crystal & system & theory & remark & result \\
\hline
a free-standing (011) film of 4 cation layers cut from polar orthorhombic (Pca21) ZrO2 & polar axis c, with 3 H2O taken up on each face and 1 × (H⁺ taken off on the positive face and H⁺ added on the negative face) per 38 Å² cell & LDA on r²SCAN+rVV10 geometries & not checked against measurements; some molecules are loosely bound and turn easily; sensitive to the arrangement of H & vacuum level at the polarization's positive face minus that at its negative face -0.06 eV \\
unsupported 8-cation-layer (011) slab cleaved from ferroelectric o-Hf0.5Zr0.5O2 (Pca21) & polar axis c, Hf and Zr in alternate planes, with 1 H2O taken up on each face per 37 Å² cell & LDA on r²SCAN+rVV10 geometries & not checked against measurements; it may have no barrier to the lower form; sensitive to the arrangement of H; only metastable & vacuum level at the polarization's positive face minus that at its negative face -1.84 eV \\
a free-standing (101) film of 6 cation layers cut from polar orthorhombic (Pca21) HfO2 & polar axis c, with 3 H2O taken up on each face and 1 × (H⁺ taken off on the positive face and H⁺ added on the negative face) per 36 Å² cell & r²SCAN+rVV10 & not checked against measurements; sensitive to the arrangement of H & vacuum level at the polarization's positive face minus that at its negative face -0.19 eV; change in ionisation energy from the bare film (from the bulk band edge, mean of both faces) -1.25 eV \\